We ran r2SCAN ΔSCF on r2SCAN+rVV10 geometries on a C atom (in C2H3O2; bonded to 3 H and C) of the adsorbed product of the step OH* + AcOH → OAc* + H2O on OH-covered β-Ga2O3(010) (terminal hydroxyl density 5.8 nm⁻², bridging hydroxyl density 5.8 nm⁻²) (at a coverage of 0.73/nm²) (remark: not checked against measurements; the product may have lower forms) and found that its C 1s binding energy shift relative to C bonded to 3 H and C in gas-phase AcOH is -0.88 eV, its initial-state contribution to the C 1s core-level shift relative to C bonded to 3 H and C in gas-phase AcOH is 0.15 eV and its ΔBE_final-state(C 1s) vs. C bonded to 3 H and C in AcOH(g) is -1.03 eV. We ran ωB97M-V//ωB97X-D3(BJ) on the protonolysis reaction Rh(CH2CHCH2)(CO)2(g) + CH3SH(g) → Rh(CH3S)(CO)2(g) + CH3CHCH2(g) (remark: this method missed its lab check on transition metals' reaction enthalpies) and found that its 298 K reaction enthalpy is 33.7 kJ/mol, its free enthalpy of reaction ΔrG at 100 °C and 1 bar is 30.3 kJ/mol, its free enthalpy of reaction ΔrG at 200 °C and 1 bar is 29.5 kJ/mol, its free enthalpy of reaction ΔrG at 300 °C and 1 bar is 28.8 kJ/mol and its free enthalpy of reaction ΔrG at 400 °C and 1 bar is 28.2 kJ/mol. We ran HSE06-D3(BJ)//r2SCAN+rVV10 on the etch step (*Si)(*SiH)SiI2 → the surface without it + SiI2(g) (SiI2 leaving; once the site has reacted with 1 HI) on H/Si(110) at a coverage of one H on every top-layer Si atom (simulation box with 1.25 nm² in-plane area) (remark: its k-points omit Γ, so the gap may be too wide) and found that its lowest unoccupied orbital energy ε_LUMO of the slab relative to E_vac (post-step, any volatile product removed) is -3.27 eV. When a Zn atom (neighbours O at 1.89, 2.00, 2.01 and 2.14 Å; nearest metal Ga at 2.97 Å; 2.6 Å from the defect) at interstitial H (charge +1; as a hydroxyl; nearest metals Zn at 2.6 Å, Zn at 2.6 Å, Zn at 2.7 Å, Zn at 3.1 Å and Ga at 3.4 Å) in amorphous Ga-Zn oxide (Ga:Zn = 1:5) is calculated with LAK on r2SCAN geometries (remark: such values missed their lab check; a learned potential made the glass; includes a lasting rearrangement of the glass; the sign means little, as η is near 1), the C_Q (e²qQ/h) of ⁶⁷Zn is 22.5 MHz and the electric-field-gradient (EFG) asymmetry η is 0.91. We ran r2SCAN+rVV10 on the band of the antisymmetric C-H stretch of CH3 bonded to N (the lower in wavenumber of 2 such; 5 modes per cell) at the reacting site after the step La-O-H* + Hf(NMe2)4 → La-O-Hf(NMe2)3* + HNMe2 (earlier: LaCp3 binds at O-H and loses Cp as CpH, then H2O replaces the grafted group's Cp with OH, releasing CpH (twice)) on (101) surface of α-cristobalite SiO2 with 4.9 Q³ silanols/nm² (computational cell 1.6 nm² in area) (remark: such values missed their lab check in r2SCAN+rVV10; other bonds also changed, which the equation doesn't show; the product may have lower forms) and found that its lowest harmonic frequency in the band is 2957 cm-1 and its maximum harmonic wavenumber among the band's modes is 2983 cm-1. We ran RPBE on r2SCAN geometries on Zn on Ta's site in TaB2 (P6/mmm) (remark: not checked against measurements) and found that its heat of solution of zinc (references: bulk Zn and bulk Ta) is 2.63 eV. When an O atom (bonded to 3 In at 2.12 to 2.22 Å) in amorphous In-Zn-O with In:Zn = 5:1 (no defects, quench #6) is calculated with LAK on r2SCAN geometries (remark: such values missed their lab check; a learned potential made the glass), the ¹⁷O NMR quadrupolar coupling parameter C_Q is -1.82 MHz. When a C atom (bonded to 3 H and C; 2.7 Å above the adsorbate-free surface's top heavy atom) of intact adsorbed W(NtBu)2(NMe2)2 on bare, unpassivated (001) surface of the C54 polymorph of TiSi2 (at a coverage of 0.64/nm²) is calculated with PBEsol ΔSCF on r2SCAN+rVV10 geometries (remark: not checked against measurements; the thin slab distorts; the surface is metastable, as it has a lower form; partly dissociated, with a bond stretched by over 18%; a bond of the surface opens), the core-level C 1s binding-energy shift (relative to C bonded to 3 H and C in gaseous W(NtBu)2(NMe2)2, after adding the adsorbate-free surface's work function) is -1.12 eV. We ran PW6B95-D3(BJ)//ωB97X-D3(BJ) on the reactant complex of the gas-phase abstraction Al(CH3CH(CH3)O)(CH3)2 + Cl → Al(CH3CH(CH2)O)(CH3)2 + HCl (doublet state) (remark: not checked against measurements) and found that its enthalpy change from the free reactants at 298 K is -196.8 kJ/mol. When the reaction In* + PEt3(g) → In(PEt3)* at a top In atom (originally bonded to 3 O and 3 F) on fluorinated bixbyite In2O3(111), with 3.4 F per nm² (1.78 nm² cell) is calculated with r2SCAN+rVV10 (remark: not checked against measurements; a state may be metastable), the reaction energy of the ligand uptake step is -1.34 eV. We ran r²SCAN on Ar bound to the N vacancy in tantalum nitride TaN (P-6m2) (Ar coordination: 6 Ta + 8 N) and found that its shortest Ar-Ta interatomic distance is 2.36 Å, its shortest Ar-N interatomic distance is 2.91 Å and its distance from Ar to the nearest ideal N lattice site (vacant) is 0.00 Å. When V_Ga near the interface of Al2SiO5 with the (0001) face of GaN (in GaN, 0.8 Å from interface 1 (GaN (0001), Ga face, against Al2SiO5), 3 N + 1 O neighbours) is calculated with TASK (remark: one site in one model; the same calculation in HSE06 missed its lab check), the Et − Ev (+1/-1), GaN is 0.55 eV, the Et − Ev (-1/-2), GaN is 1.33 eV and the Et − Ev (-2/-3), GaN is 2.08 eV. When a Zn substitutional on La (Zn_{La}) in A-La2O3 (charge +2, spin 3/2, about C3v symmetry, nucleus: La with 7 O at 2.30 to 2.70 Å, 2.7 Å from the atom with the most spin, mean of 3 alike) is calculated with HSE06 (remark: a lower, rearranged state exists; the ground state is unsure), the spin-up minus spin-down electron count in the atom's Voronoi cell is 0.012 electrons, the s-orbital spin population in the atom's PAW sphere is 0.001 electrons, the l = 1 component of the spin population in the atom's PAW sphere is 0.011 electrons, the atomic d spin population ρd (PAW sphere) is -0.003 electrons and the f-orbital spin population in the atom's PAW sphere is 0.003 electrons. We ran PBEsol ΔSCF on r2SCAN+rVV10 geometries on a C atom (bonded to 3 H and C; C-C 1.51 Å) of intact adsorbed Ru(EtCp)2 on clean Mo(110) surface (at a coverage of 0.89/nm²) (remark: not checked against measurements; partly dissociated, with a bond stretched by over 18%) and found that its core-level C 1s binding-energy shift (relative to C bonded to 3 H and C in gaseous Ru(EtCp)2, after adding the adsorbate-free surface's work function) is -0.77 eV. When a random O atom in amorphous In-Ga-Zn oxide (In:Ga:Zn = 2:2:1) (defect-free) is calculated with LAK with a full core hole on r2SCAN geometries (remark: such values missed their lab check; a learned potential made the glass), the centre of gravity of the oxygen K-edge absorption spectrum in the range 528–548 eV (broadened by 1 eV, calibrated to the experimental ZnO peak), mean for the 4 sites with 3 In and 1 Ga nearest neighbours is 538.33 eV, the centre of gravity of the oxygen K-edge absorption spectrum in the range 528–548 eV (broadened by 1 eV, calibrated to the experimental ZnO peak), mean for the 6 sites with 3 In and 1 Zn nearest neighbours is 538.34 eV, the centre of gravity of the oxygen K-edge absorption spectrum in the range 528–548 eV (broadened by 1 eV, calibrated to the experimental ZnO peak), mean for the 13 sites with 1 In and 2 Ga nearest neighbours is 538.60 eV, the O K-edge XAS centroid (528–548 eV, 1 eV broadening, calibrated to the measured ZnO peak, averaged over the 3 O sites bonded to 1 In, 2 Ga and 1 Zn) is 538.72 eV, the O K-edge XAS centroid (528–548 eV, 1 eV broadening, calibrated to the measured ZnO peak, averaged over the 8 O sites bonded to 1 In, 1 Ga and 1 Zn) is 538.46 eV and the O K-edge XAS centroid (528–548 eV, 1 eV broadening, calibrated to the measured ZnO peak, averaged over the 3 O sites bonded to 1 In, 1 Ga and 2 Zn) is 538.28 eV. We ran ωB97M-V//ωB97X-D3(BJ) on the gas-phase ligand exchange Cu(P(CH3)3)(acac) + Zn(C2H5)2 → Cu(P(CH3)3)(C2H5) + Zn(C2H5)(acac) (acac: acetylacetonate) and found that its Eckart tunnelling factor κ at 100 °C for the highest TS is 1, its Eckart tunnelling factor κ at 200 °C for the highest TS is 1, its Eckart tunnelling factor κ at 300 °C for the highest TS is 1 and its Eckart tunnelling factor κ at 400 °C for the highest TS is 1. When a complex of a Mg substitutional on Zr and a Ti substitutional on Zr (Mg_{Zr}–Ti_{Zr}) in m-ZrO2 (charge -1, spin 1/2, about C1 symmetry, nucleus: Mg with 6 O at 2.10 to 2.27 Å, part of the defect, 2.17 Å from the atom with the most spin) is calculated with DD-PBE0 on HSE06 geometries (remark: this charge is never the stable one), the ²⁵Mg quadrupolar coupling constant CQ is -6.09 MHz and the spin-up minus spin-down electron count in the atom's Voronoi cell is -0.003 electrons. When an In-on-P antisite (In_{P}) in ZB InP (net spin moment: 3 μB for charge +1, 2 μB for charge 0) is calculated with r²SCAN (remark: this method missed its lab check), the E(0/+1) - E_VBM is 0.45 eV and the E_CBM - E(0/+1) is 0.58 eV. When an O atom (bonded to 4 Zn; 3.00 Å from the defect) at an O vacancy with one H 3.0 Å away (charge -1; as H on metal; the missing O was bonded to 1 In and 2 Zn; the metals nearest to the vacant site are In at 1.5 Å, Zn at 1.7 Å, Zn at 2.6 Å, Ga at 3.1 Å and Zn at 3.1 Å) in a-In–Ga–Zn–O with cation ratio In:Ga:Zn = 1:1:4 is calculated with HSE06 on r2SCAN geometries (remark: such values missed their lab check; a learned potential made the glass; metals trap two of the electrons, and in HSE06 such forms are almost never as stable as charge +1), the ¹⁷O NMR quadrupolar coupling parameter C_Q is -1.97 MHz. When a complex of a Ga-on-As antisite and an O substitutional on As (Ga_{As}–O_{As}) in zinc-blende GaAs (charge -1, Cs symmetry, local vibrational mode: the highest of 2 found about its light atoms) is calculated with PBEsol at r2SCAN's lattice, the harmonic vibrational frequency (64-site supercell, single k-point) is 381 cm-1. We ran HSE06 on interstitial B near the interface of HfO2/SiO2 on Si(001) (model 2) (0.0 Å into the amorphous SiO2 from interface 3, the second interface of SiO2 with HfO2, bonded to 2 O at charge +3, bonded to 2 Hf + 1 O at charge -1) (remark: one site in one model; one charge is only metastable; a lower electronic state wasn't relaxed; includes a wider rearrangement of the stack; the defect moves or rebonds away from this site; a little of the charge lies in the stack's own bands; not converged with the cell's size; has a partly filled orbital; its depth differs with its charge; this method missed its lab check) and found that its +1/-1 CTL with respect to the VBM of Si is 2.47 eV, its (+1/-1) charge transition level below the CBM of Si is -1.34 eV, its +1/-1 trap level above the valence band edge of amorphous HfO2 is 5.22 eV, its E_CBM(a-HfO2) − ε(+1/-1) is 0.34 eV, its +1/-1 trap level above the valence band edge of amorphous SiO2 is 6.05 eV and its E_CBM(a-SiO2) − ε(+1/-1) is 1.42 eV. When the reaction O(g) → O(surface) on Nb(110) slab, initially bare, with O surface coverage of 6.5 atoms per square nanometre (periodic surface cell, 0.92 nm² in area) is calculated with RPBE//r2SCAN+rVV10 (remark: r2SCAN+rVV10 missed its lab check), the average reaction energy from zero to this coverage is -7.30 eV. We ran harmonic transition-state theory on rev-vdW-DF2 on the reaction Ir(C2H4)2(acac)* → Ir(CH3C(O)CHC(CH2)O)(C2H4)2* + H* on Ir(100) (acac: acetylacetonate) (remark: this method missed its lab check on barriers; it probably has a faster way to split) and found that its 200 °C forward rate constant, log10(k/s⁻¹) is 8.0, its 300 °C forward rate constant, log10(k/s⁻¹) is 8.9, its 400 °C forward rate constant, log10(k/s⁻¹) is 9.5 and its common logarithm of the reaction probability per molecule striking the surface from the gas at 300 °C is 0.0. When the aqueous oxidation of the Si-C bond of Si(OH)2F-CH3 (a cluster model of a low-k organosilicate) by H2O2 with F⁻ (3 further explicit waters, etchant at 1 mol/L, its parts already together, multistep oxidation) is calculated with ωB97M-V/SMD//B3LYP-D4 (remark: this method missed its lab check; the change with temperature is unreliable; probably too high, as this functional overestimates saddles with a long O-O bond), the largest free energy barrier at 80 °C measured from the reactants or any preceding minimum is 153.2 kJ/mol and the decadic logarithm of the Eyring–Polanyi rate per bond in s⁻¹ at 80 °C with the pre-formed etchant complex at 1 mol dm⁻³ is -9.8.